DFT results

## NbSi5C6 (P3m1)
GGA-PBEsol results
enthalpy of formation: -0.1 eV atom⁻¹

## ZnSc2TiO6 (R3)
GGA-PBE results
remark: doubtful: it includes the strain energy of another functional's geometry
enthalpy of formation: -2.9 eV atom⁻¹

## WSeO6 (P4mm)
r2SCAN meta-GGA results
enthalpy of formation: -1.2 eV atom⁻¹

## ordered W0.25Mo0.75Se2 (P-6m2)
DFT-LDA results
remark: doubtful: it includes the strain energy of another functional's geometry
enthalpy of formation: -0.7 eV atom⁻¹

## Ta3Cr3N4 (P4mm)
LAK results
remark: doubtful: it includes the strain energy of another functional's geometry
enthalpy of formation: -0.6 eV atom⁻¹

## Gd3Fe2AlGe2 (Cmcm)
PBE+U results
enthalpy of formation: -0.4 eV atom⁻¹

## Mo3ReTe8 (Pmm2)
DFT-LDA results
remark: doubtful: it includes the strain energy of another functional's geometry
enthalpy of formation: -0.2 eV atom⁻¹

## Au3Ga3Sn2 (Pmm2)
GGA-PBE results
enthalpy of formation: 0.0 eV atom⁻¹

## GeSSe (P3m1)
PBE+D3(BJ) results
enthalpy of formation: -0.2 eV atom⁻¹

## PbTiTa2Se8 (Cm)
GGA-PBEsol results
enthalpy of formation: -0.6 eV atom⁻¹

## TiSiO4 (F222)
GGA-PBE results
enthalpy of formation: -2.9 eV atom⁻¹

## InGaAsBi (Pmm2)
GGA-PBEsol results
enthalpy of formation: 0.0 eV atom⁻¹

## GaVS2Se2 (Pm)
PET-OMat-S (machine-learned potential) results
remark: doubtful: it includes the strain energy of another functional's geometry
enthalpy of formation: -0.5 eV atom⁻¹

## Sr2PbSnO6 (I4/m)
GGA-PBE results
enthalpy of formation: -1.9 eV atom⁻¹

## HfGe3O8 (Immm)
GGA-PBEsol results
enthalpy of formation: -2.1 eV atom⁻¹

## Ga2AlAs2Sb (Cm)
PET-OMat-S (machine-learned potential) results
enthalpy of formation: -0.3 eV atom⁻¹